DFT results

Task: estimate the r2SCAN result for Tb(SeO₃)Cl (#62) (remark: without LO-TO splitting).
Answer: maximum zone-center phonon frequency (no LO-TO splitting) 876 1/cm

Q: What does r2SCAN give for Sm₃SbO₃ (#12) (at T = 300 K)?
A: The median phonon mean free path for heat conduction is 23 nm, the v_median of heat-carrying phonons is 2.1 km/s and the τ_median of heat-conducting phonons is 10 ps.